First-principles data

According to DFT-r2SCAN, titanium-doped HfO2, orthorhombic, space group Pbcn (No. 60), 12.5% cation-site doping (clamped to the polar phase's (001) plane at -2% biaxial strain, in its own lowest orientation, one quasi-random Hf28Ti4O64 cell) (remark: not checked against measurements) has a relative energy (polar Pca2_1 film = 0) of -51.5 meV per formula unit. At the DFT-PBEsol level, the band of the bend of SH bonded to Hf and Zn (the highest in wavenumber of 4 such; one mode per cell) at the reacting site after the step S-H* + HfCl4 → S-HfCl3* + HCl on ZB ZnS(110) at a coverage of 1 H2S per top-layer Zn (2/3 as H2S*, 1/3 as SH* + H*) (1.2 nm² cell) (remark: not checked against measurements; the product may have lower forms) shows an out-of-plane IR intensity per cell of 6.1 km/mol. According to BEEF-vdW on rev-vdW-DF2 geometries, an ordered monolayer of the amine C12H27N (R-NH2 → RNH2*, R = dodecyl) on uncoated NiAl(110) substrate (4.33 molecules per nm², 1 per cell) (remark: this kind of calculation missed its lab check; such changes were mostly too negative) has a coating-induced work function change of -2.90 eV. At the DFT-r2SCAN level, an In atom (bonded to 6 O; 3.88 Å from the defect) at interstitial H (charge -1; as H on metal; nearest metals Zn at 1.6 Å, Zn at 1.7 Å, In at 2.9 Å, In at 3.3 Å and Zn at 3.6 Å) in In-Zn-O in the amorphous phase (In:Zn at. ratio 2:1) (remark: such values missed their lab check, which had only other elements; a learned potential made the glass; usually not the lowest form at this charge; includes a lasting rearrangement of the glass) shows a ¹¹⁵In C_Q of 111 MHz and a quadrupolar asymmetry of 0.32. At the r2SCAN+rVV10 level, the reaction Sn-O + H2O → Sn-OH + H-O of one molecule with one Sn-O bond in ZnSnO3 in the amorphous state (at one 2.15 Å bond picked for a low transition state, with the attacked Sn bonded to 6 O, and the leaving O to 2 Sn and 1 Zn at angles of 102° and 103° to the bond, with the molecule beside it, before it reacts) (remark: a learned potential made the glass; other bonds change too) shows a Bader charge on Sn at the site of attack of 2.56 e, a net Bader charge on the departing O of -1.28 e, a partial charge (Bader) on the molecule's O of -1.35 e and a Bader charge of the transferred hydrogen of 0.67 e. At the r2SCAN on r2SCAN+rVV10 geometries level, an O atom (in C4FeO4; bonded to C; O-C 1.14 Å; one of 2 alike) of the adsorbed product of the step Fe(CO)5 → Fe(CO)4* + CO on α-cristobalite SiO2(101) surface with 4.9 single silanol groups per nm² (coverage 0.61 per nm²) (remark: the product may have lower forms; less sure, as electrons probably drifted into a level that the hole pulls down) shows an O Bader charge (core-hole state, incl. hole charge) of -0.67 e and a number of electrons gained by the adsorbate on core-hole formation from Bader analysis, which overestimates the charge transfer of 0.10. At the DFT-r2SCAN level, an O atom (neighbours Ga at 1.87 Å (which has 3 O), Ga at 1.89 Å (4 O), Zn at 2.05 Å (4 O); 2.21 Å from the defect) at an O vacancy holding one H (charge -1; as H on metal; the missing O was bonded to 1 In, 1 Ga and 1 Zn; nearest metals Zn at 1.7 Å, In at 2.0 Å, Ga at 2.6 Å, Ga at 3.4 Å and Ga at 3.6 Å) in a-InGaZnO4 obtained at a quenching rate of 3 K ps⁻¹ (remark: not checked against measurements; a learned potential made the glass; metals trap two of the electrons, and in HSE06 such forms are almost never as stable as charge +1; without the cell's charged background, about 0.2 eV higher per unit of positive charge; with the core hole its sign may differ) shows an initial-state chemical shift of the O 1s binding energy from its mean in the defect-free film of -0.15 eV and an initial-state ΔBE(O 1s) vs. the same atom without the defect of -0.62 eV. According to HSE06 (relaxed in HSE06), amorphous indium gallium zinc oxide (In:Ga:Zn = 3:2:1 in atomic ratio) with interstitial oxygen (at a site where it rests at charge 0 as a peroxide ion, with O bonded to Ga at 1.88 Å, In at 2.26 Å, and O bonded to In at 2.10 Å, In at 2.24 Å) (remark: a learned potential made the glass; not checked against measurements, and a related check on crystals missed; one site in one model) has a transition level ε(0/−) measured down from the CBM of 0.32 eV, a transition level ε(−/2−) measured down from the CBM of 1.48 eV, a transition level ε(0/2−) measured from the VBM of 1.58 eV, a transition level ε(0/−) measured from the VBM of 2.16 eV and a transition level ε(−/2−) measured from the VBM of 1.01 eV. According to DFT-HSE06, the v_{Hf}-v_{O} complex in baddeleyite-type hafnium oxide (on the O site with 3 Hf neighbours at a mean 2.08 Å, net spin 1 μB at charge -1 and 0 μB at charge -2) (remark: one charge is never the lowest (negative U); such values missed their lab check) has a reorganization energy in charge state -1, from the optimized geometry of charge state -2 of 1.26 eV, a Huang–Rhys factor on the q = -1 potential energy surface, starting from the q = -2 structure of 37, an effective mode energy in charge state -1, one-dimensional -1/-2 configuration coordinate of 29 meV, a reorganization energy in charge state -2, from the optimized geometry of charge state -1 of 1.65 eV, a Huang–Rhys factor on the q = -2 potential energy surface, starting from the q = -1 structure of 46 and an effective mode energy in charge state -2, one-dimensional -1/-2 configuration coordinate of 32 meV. At the optB88-vdW//rev-vdW-DF2 level, Al(CH3CH(CH2)CH3)Cl2 adsorbed on Al/Cu-terminated η2-CuAl(001) (axes b < c < a) (remark: the same calculation in rev-vdW-DF2 missed its lab check) shows a binding energy to the surface (negative if bound) of -2.33 eV and a formation energy referenced to solid Al and gas-phase CH4, HCl and H2 of -2.20 eV. At the DFT-r2SCAN level, Cl occupying the Co site at the Σ9 (221)[1-10] symmetric tilt grain boundary of fluorite-type CoSi2 (substituting on the most compressed Co site, one solute atom per 1.27 nm²) (remark: not checked against measurements) shows a solute segregation energy, referenced to a substitutional site in bulk CoSi2 (negative values favour segregation) of 0.61 eV. According to DD-PBE0 on HSE06 geometries, Ti on Al's site next to Zr on Al's site in wurtzite AlN in P63mc (charge -1, spin 1/2, about Cs symmetry, nucleus: Al with 4 N at 1.85 to 1.91 Å, 4.08 Å from the atom with the most spin, mean of 2 alike) (remark: the ground state is unsure; the isotropic part lacks core polarization) has an isotropic hyperfine parameter a for ²⁷Al of -9.59 MHz and a ²⁷Al anisotropic hyperfine constant b (A∥ = a + 2b) of 1.44 MHz. According to RPBE, C on B's site next to C on N's site in h-BN in P63/mmc (at the measured lattice, charge 0, C2v symmetry, local vibrational mode: the only one, shared by the defect's C and C) (remark: may lie within the host's longitudinal optical band) has a harmonic wavenumber of 1582 cm⁻¹. At the transition-state theory on HSE06-D3(BJ)//r2SCAN+rVV10 level, the reaction In(CH3)2* → InCH3* + CH3* (decomposition of an adsorbed fragment; the group's CH3 moves to a surface Ga atom that is three or more bonds from its site, and its In atom bonds to a surface Ga atom that is three or more bonds from its site) at two bonded surface atoms (Ga-CH3 and P-In(CH3)2) on otherwise clean GaP(110) (1.25 nm² cell) (remark: r2SCAN+rVV10 missed its lab check on barriers) shows a log10 of the rate coefficient for crossing the barrier, in s⁻¹, at 400 °C of 8.1, a log10 of the rate coefficient for crossing the barrier, in s⁻¹, at 550 °C of 8.8 and a log10 of the rate coefficient for crossing the barrier, in s⁻¹, at 700 °C of 9.3. At the DFT-r2SCAN level, the 91 O atoms in amorphous 2:1:2 indium-gallium-zinc oxide (defect-free, quenched sample 7) (remark: not checked against measurements; a learned potential made the glass) shows a standard deviation of the initial-state O 1s core-level shift across atoms of 0.36 eV, a minimum minus mean O 1s binding energy in the initial-state approximation of -0.77 eV and a max. initial-state O 1s BE shift (vs. the mean of these O atoms) of 0.90 eV. At the rev-vdW-DF2 with HSE06 band edges level, Ta on Ga's site in luzonite Ga3AlAs4 in P-43m (an ordered alloy, with the pure elements as reservoirs) (remark: not checked against measurements) shows a defect formation energy at mid-gap of 2.67 eV and a favoured charge state with the Fermi energy at the middle of the band gap of 1 e.